Calculated properties

| Crystal | Symmetry | Method | Remark | Result |
|---|---|---|---|---|
| FeScIn2O6 | R3 | r²SCAN+U and HSE06 | signs depend on the cell's orientation | piezoelectric charge constant (d11) -0.4 pC/N; piezoelectric charge constant (d14) -0.1 pC/N; piezoelectric charge constant (d15) -5.1 pC/N; piezoelectric charge constant (d22) -1.1 pC/N; piezoelectric charge constant (d31) 0.9 pC/N; piezoelectric charge constant (d33) -5.6 pC/N |
| InGa3N4 | P3m1 | r²SCAN | signs depend on the cell's orientation | piezoelectric charge constant (d15) -5.2 pC/N; piezoelectric charge constant (d22) 1.3 pC/N; piezoelectric charge constant (d31) -1.5 pC/N; piezoelectric charge constant (d33) 2.8 pC/N |
| In7AlP8 | F-43m | r²SCAN+rVV10 and r²SCAN | signs depend on the cell's orientation | piezoelectric charge constant (d14) -0.9 pC/N |
| BaMo2TeO9 | P21 | r²SCAN | signs depend on the cell's orientation | piezoelectric charge constant (d34) 7.5 pC/N; piezoelectric charge constant (d36) 15.4 pC/N |
| CuGaSnS4 | I-4 | r²SCAN | signs depend on the cell's orientation | piezoelectric charge constant (d14) -3.7 pC/N; piezoelectric charge constant (d15) 3.0 pC/N; piezoelectric charge constant (d31) 2.7 pC/N; piezoelectric charge constant (d36) -8.1 pC/N |
| CdBeS2 | Pna21 | r²SCAN | signs depend on the cell's orientation | piezoelectric charge constant (d15) 6.3 pC/N; piezoelectric charge constant (d24) 3.9 pC/N; piezoelectric charge constant (d31) 1.4 pC/N; piezoelectric charge constant (d32) 2.2 pC/N; piezoelectric charge constant (d33) -2.9 pC/N |
| Ba3SiO5 (tribarium silicate) | P-43m | r²SCAN | signs depend on the cell's orientation | piezoelectric charge constant (d14) 19.5 pC/N |
| Mg2HfSnO6 | R3 | r²SCAN | signs depend on the cell's orientation | piezoelectric charge constant (d11) 0.0 pC/N; piezoelectric charge constant (d14) -0.3 pC/N; piezoelectric charge constant (d15) 2.9 pC/N; piezoelectric charge constant (d22) 1.3 pC/N; piezoelectric charge constant (d31) -1.0 pC/N; piezoelectric charge constant (d33) -0.9 pC/N |
| Mg2HgTe3 | Cc | r²SCAN+rVV10 and r²SCAN | signs depend on the cell's orientation | piezoelectric charge constant (d11) 2.8 pC/N; piezoelectric charge constant (d12) -2.5 pC/N; piezoelectric charge constant (d13) -0.2 pC/N; piezoelectric charge constant (d15) 4.5 pC/N; piezoelectric charge constant (d24) 5.6 pC/N; piezoelectric charge constant (d26) -4.5 pC/N |
| Ag2CuPO4 | P1 | r²SCAN | signs depend on the cell's orientation | piezoelectric charge constant (d21) 2.0 pC/N; piezoelectric charge constant (d22) 4.2 pC/N; piezoelectric charge constant (d23) 1.9 pC/N; piezoelectric charge constant (d24) 14.8 pC/N; piezoelectric charge constant (d25) -17.3 pC/N; piezoelectric charge constant (d26) 9.2 pC/N |
| Na2ZnSi3O8 | P21 | r²SCAN | signs depend on the cell's orientation | piezoelectric charge constant (d14) -2.7 pC/N; piezoelectric charge constant (d16) -0.4 pC/N; piezoelectric charge constant (d21) 1.7 pC/N; piezoelectric charge constant (d22) -1.5 pC/N; piezoelectric charge constant (d23) -1.3 pC/N; piezoelectric charge constant (d25) -1.8 pC/N |
| Al2TeS2 | I41md | r²SCAN+rVV10 and r²SCAN | signs depend on the cell's orientation | piezoelectric charge constant (d15) -4.1 pC/N; piezoelectric charge constant (d31) -2.4 pC/N; piezoelectric charge constant (d33) 3.4 pC/N |